Task: estimate the rev-vdW-DF2 result for Al(N(CH3)2)(ads) + H(ads) → Al(ads) + HN(CH3)2(ads) on NiAl(100) (Al termination) (remark: the saddle is only one stage's, and another may be higher; DFT didn't follow the whole path).
Answer: Al-N distance in the transition state (breaking bond) 1.91 Å, N-H distance in the transition state (forming bond) 1.51 Å, magnitude of the transition state's imaginary frequency (rigid slab) 1147 cm-1, net Bader charge on the adsorbate in the transition state -0.42 e and zero-point correction to the forward barrier -0.06 eV

Q: What does rev-vdW-DF2 give for the reaction AlH2(iPr-amd)* → AlH2* + iPr-amd* on Al/Cu-terminated θ-CuAl2(101) (iPr-amd: N,N'-diisopropylacetamidinate)?
A: The Al-N distance in the transition state (breaking bond) is 2.45 Å, the magnitude of the transition state's imaginary frequency (rigid slab) is 123 cm-1 and the zero-point correction to the forward barrier is 0.04 eV.